DFT results

ordered WSe0.25Te1.75 (space group Pm)
functional: GGA-PBE
remark: doubtful
conduction-band effective mass: 0.46 m₀

In2AlGaSSe3 (space group P3m1), 1 + 1 superlattice
functional: rVV10
conduction-band effective mass: 0.11 m₀

GaAlS3 (space group Cc)
functional: WC
conduction-band effective mass: 0.31 m₀

strontium peroxide (SrO2) (space group Cmcm)
functional: PBE+D3
conduction-band effective mass: 1.09 m₀

CsLuSe2 (space group R-3m)
functional: GGA-PBEsol
conduction-band effective mass: 0.41 m₀

ScInO3 (space group P63/mmc)
functional: GGA-PBEsol
conduction-band effective mass: 0.29 m₀

Hf2GeSiO8 (space group I-4)
functional: RPBE
conduction-band effective mass: 1.24 m₀

SiGeTeS3 (space group P2), (2+2) SL
functional: GGA-PBE
conduction-band effective mass: 0.81 m₀

ZrSnGeSiO8 (space group Pm), (1+1) SL
functional: revPBE
conduction-band effective mass: 0.37 m₀

ordered Cd0.5Zn0.5S (space group P-4m2)
functional: revPBE
conduction-band effective mass: 0.15 m₀

ThNBr (space group P4/nmm)
functional: r²SCAN+SOC
conduction-band effective mass: 0.80 m₀

In2AlGaP2As2 (space group Pm), (1+1) SL
functional: MS2
conduction-band effective mass: 0.07 m₀

MgLaScO4 (space group I4mm), (1+1) SL
functional: r2SCAN meta-GGA
conduction-band effective mass: 0.65 m₀

NaAgO (space group P-42m), (2+2) SL
functional: r2SCAN meta-GGA
conduction-band effective mass: 0.46 m₀

InGaAl2P4 (space group P-4m2), (2+2) SL
functional: GGA-PBE
remark: doubtful
conduction-band effective mass: 0.31 m₀

Cs2Sn2IBr4Cl (space group P4/mmm), (1+1) SL
functional: GGA-PBEsol
remark: doubtful: the gap is so narrow that the bands may be inverted
conduction-band effective mass: 0.07 m₀

CsCl-type CsI (space group Pm-3m)
functional: DFT-LDA
conduction-band effective mass: 0.26 m₀
observed: electron mass = 0.42 m_e (CsCl type, band mass, not polaron mass)

ordered AlAs0.5P0.5 (space group P3m1), (4+4) SL
functional: r2SCAN meta-GGA
conduction-band effective mass: 0.37 m₀

Li6O2BrCl (space group P4/mmm), (1+1) SL
functional: r2SCAN meta-GGA
remark: doubtful
conduction-band effective mass: 0.43 m₀

InScGaAlO6 (space group R3), (1+1) SL
functional: DFT-LDA
conduction-band effective mass: 0.35 m₀

Cd2Zn2Se2TeS (space group P3m1), (2+2) SL
functional: GGA-PBE
conduction-band effective mass: 0.09 m₀

Cd2ZnSeSTe (space group Pmn21), (2+2) SL
functional: GGA-PBE
conduction-band effective mass: 0.07 m₀

SnSSe (space group I212121)
functional: DFT-LDA
conduction-band effective mass: 0.35 m₀

ordered CsI0.5Br0.5 (space group P4/mmm), (1+1) SL
functional: DFT-LDA
conduction-band effective mass: 0.29 m₀